First-principles data

compound	symmetry	theory	result
monoclinic Y₆O₅F₈	P2₁/c, No. 14	r2SCAN meta-GGA	density-of-states mass of conduction electrons 1.6 m_e; electron effective density of states (Nc) at 300 K 5e+19 cm⁻³; energy difference between the first and second conduction bands 0.00 eV; hole effective mass 2.2 m_e; m*_DOS,h 4.0 m_e; valence band effective density of states Nv at 300 K 2e+20 cm⁻³
tetragonal CaSn₄Te₅	I4/mmm, No. 139	r2SCAN+rVV10	density-of-states mass of conduction electrons 0.71 m_e; electron effective density of states (Nc) at 300 K 1.5e+19 cm⁻³; energy difference between the first and second conduction bands 0.06 eV; hole effective mass 0.068 m_e; m*_DOS,h 0.20 m_e; valence band effective density of states Nv at 300 K 2.2e+18 cm⁻³
trigonal FeGaTeO₆	P3̄1c, No. 163	r2SCAN+U	density-of-states mass of conduction electrons 13 m_e; electron effective density of states (Nc) at 300 K 1.2e+21 cm⁻³; E(next same-spin CB) − E(lowest CB) 0.06 eV; hole effective mass 3.5 m_e; m*_DOS,h 7.4 m_e; valence band effective density of states Nv at 300 K 5e+20 cm⁻³
monoclinic SrCuZnF₆	C2, No. 5	r2SCAN meta-GGA	density-of-states mass of conduction electrons 10 m_e; electron effective density of states (Nc) at 300 K 8.4e+20 cm⁻³; E(next same-spin CB) − E(lowest CB) 0.00 eV; energy separation to the opposite-spin conduction band minimum 2.66 eV; m*_DOS,h 22 m_e; valence band effective density of states Nv at 300 K 2.6e+21 cm⁻³